Computed values

one Se atom on free-standing pristine monolayer 1H-MoS2, at the transition state for passing through / r2SCAN+rVV10 (remark: bonds of the sheet break open; the guest pulls one of the sheet's atoms from its place) / harmonic wavenumber ν̃ of the highest-frequency guest mode (rigid membrane) 342 cm⁻¹ / 2nd highest guest harmonic frequency in the rigid-sheet approximation 316 cm⁻¹
one Ne atom on free-standing pristine monolayer 1H-MoTe2, at the transition state for passing through / r2SCAN+rVV10 / harmonic wavenumber ν̃ of the highest-frequency guest mode (rigid membrane) 364 cm⁻¹ / 2nd highest guest harmonic frequency in the rigid-sheet approximation 354 cm⁻¹ / imaginary frequency along the path in the rigid-sheet approximation 143 cm⁻¹
one O atom on free-standing monolayer h-BN with a 21.8° tilt grain boundary of pentagons and heptagons containing B–B bonds, permeation TS, relaxed defect asymmetric about the sheet plane, one side designated upper / r2SCAN+rVV10 (remark: bonds of the sheet break open) / harmonic wavenumber ν̃ of the highest-frequency guest mode (rigid membrane) 1269 cm⁻¹ / 2nd highest guest harmonic frequency in the rigid-sheet approximation 780 cm⁻¹
single B atom on free-standing 1H-MoS2 (monolayer), O_S substitutional defect on the upper face, site reached on approach from above / r2SCAN+rVV10 / harmonic wavenumber ν̃ of the highest-frequency guest mode (rigid membrane) 1067 cm⁻¹
one HF molecule on free-standing graphene with an N_4V_2 defect (a divacancy whose 4 rim atoms are N), at the TS for diffusion through the layer / r2SCAN+rVV10 / harmonic wavenumber ν̃ of the highest-frequency guest mode (rigid membrane) 1683 cm⁻¹ / 2nd highest guest harmonic frequency in the rigid-sheet approximation 1439 cm⁻¹ / harmonic wavenumber ν̃ of the 3rd highest guest mode (rigid sheet) 1094 cm⁻¹ / adsorbate harmonic frequency with the sheet frozen (4th highest mode) 529 cm⁻¹ / adsorbate harmonic frequency with the sheet frozen (5th highest mode) 378 cm⁻¹ / imaginary frequency along the path in the rigid-sheet approximation 220 cm⁻¹